DFT results

formula	symmetry	functional	remark	result
Sc3Zr6C8	P-31m	r2SCAN	the magnetic order is undecided	maximum local moment m$_{max}$ 0.03 μB; saturation magnetisation μ_0M_s 0.04 T; spin polarization ratio at the Fermi energy (absolute value) 52 %
orthorhombic Mn$_{2}$Ti$_{3}$SnO$_{12}$	Cmmm	r2SCAN+U	-	maximum local moment m$_{max}$ 2.60 μB; saturation magnetisation μ_0M_s 0.00 T; lowest energy among non-FM spin configurations, referenced to FM -5 meV per magnetic atom
SrYSb	P4/nmm	r2SCAN+rVV10	the magnetic order is undecided	maximum local moment m$_{max}$ 0.51 μB; saturation magnetisation μ_0M_s 0.14 T; spin polarization ratio at the Fermi energy (absolute value) 67 %; lowest energy among non-FM spin configurations, referenced to FM 0.0 meV per magnetic atom
monoclinic Fe$_{10}$Pt$_{17}$Al$_{3}$	C2	r2SCAN	-	maximum local moment m$_{max}$ 3.31 μB; saturation magnetisation μ_0M_s 0.97 T; spin polarization ratio at the Fermi energy (absolute value) 31 %; lowest energy among non-FM spin configurations, referenced to FM 25.4 meV per magnetic atom
trigonal Pa$_{2}$C	P$\bar{3}$m1	r2SCAN	the magnetic order is undecided	maximum local moment m$_{max}$ 0.26 μB; saturation magnetisation μ_0M_s 0.22 T; spin polarization ratio at the Fermi energy (absolute value) 26 %; lowest energy among non-FM spin configurations, referenced to FM 3 meV per magnetic atom
tetragonal Th$_{2}$Co$_{14}$B	P4$_{2}$/mnm	r2SCAN	-	maximum local moment m$_{max}$ 1.92 μB; saturation magnetisation μ_0M_s 1.07 T; spin polarization ratio at the Fermi energy (absolute value) 43 %; lowest energy among non-FM spin configurations, referenced to FM 10 meV per magnetic atom
orthorhombic HfTa$_{2}$Co$_{2}$CuInSn$_{2}$	Amm2	r2SCAN	-	maximum local moment m$_{max}$ 1.34 μB; saturation magnetisation μ_0M_s 0.00 T; spin polarization ratio at the Fermi energy (absolute value) 0.00 %; lowest energy among non-FM spin configurations, referenced to FM -11 meV per magnetic atom
trigonal Co$_{18}$Au$_{20}$Ge$_{3}$	P3	r2SCAN	the magnetic order is undecided	maximum local moment m$_{max}$ 1.98 μB; saturation magnetisation μ_0M_s 0.62 T; spin polarization ratio at the Fermi energy (absolute value) 49 %; lowest energy among non-FM spin configurations, referenced to FM 0.0 meV per magnetic atom
monoclinic MnRhTe$_{4}$	P2/c	r2SCAN	the magnetic order is undecided	maximum local moment m$_{max}$ 4.00 μB; saturation magnetisation μ_0M_s 0.29 T; spin polarization ratio at the Fermi energy (absolute value) 2 %; lowest energy among non-FM spin configurations, referenced to FM 7 meV per magnetic atom
tetragonal TiGaSb	P4/nmm	r2SCAN	the magnetic order is undecided	maximum local moment m$_{max}$ 0.36 μB; saturation magnetisation μ_0M_s 0.10 T; spin polarization ratio at the Fermi energy (absolute value) 1 %; lowest energy among non-FM spin configurations, referenced to FM 3 meV per magnetic atom
TcAl	P4/mmm	r2SCAN	-	maximum local moment m$_{max}$ 1.17 μB; saturation magnetisation μ_0M_s 0.00 T; spin polarization ratio at the Fermi energy (absolute value) 0.00 %; lowest energy among non-FM spin configurations, referenced to FM -30 meV per magnetic atom
hexagonal InZr$_{2}$S$_{3}$	P$\bar{6}$m2	r2SCAN	the magnetic order is undecided	maximum local moment m$_{max}$ 0.14 μB; saturation magnetisation μ_0M_s 0.07 T; spin polarization ratio at the Fermi energy (absolute value) 74 %